We ran GGA-PBEsol on cubic MgHfIrZn [F-43m] and found that its stiffness matrix element C44 is 83.53 GPa, its orientationally averaged unscreened plasma frequency is 4.730 eV, its direction-averaged ρλ is 11.22 10⁻¹⁶ Ω m², its νH is 0.341, its longitudinal sound speed in the polycrystalline material is 4.263 km s⁻¹ and its transverse sound velocity vt of the polycrystalline aggregate is 2.094 km s⁻¹.